- silicon(IV) sulfide in P3₁21: rev-vdW-DF2 net spin moment 0.00 Bohr magnetons per atom
- Rb₃Mo₂Br₉ in R3m: r2SCAN+rVV10 E_form -1.32 eV/atom
- Ta6C3S in R-3m: r2SCAN+rVV10 net spin moment 0.00 Bohr magnetons per atom
- Sc₃ReAu₂ in P3̄m1: r2SCAN meta-GGA volume per atom 18.4 A^3/atom
- ScTaB4 in P6/mmm: r2SCAN meta-GGA D_calc 7.89 g/cm³, formation energy with respect to competing phases 11 meV per atom, E_coh 7.06 eV/atom, electronic DOS g(E_F) 0.13 per eV per atom
- YbScAs in P6̄2m: r2SCAN meta-GGA D_calc 7.29 g/cm³, formation energy with respect to competing phases 78 meV per atom, E_coh 4.05 eV/atom, electronic DOS g(E_F) 0.65 per eV per atom
- zirconium diphosphide in Pnma: r2SCAN meta-GGA net spin moment 0.00 Bohr magnetons per atom
- WTc₃N₄Cl₈ in C2: r2SCAN+U+rVV10 volume per atom 19.8 A^3/atom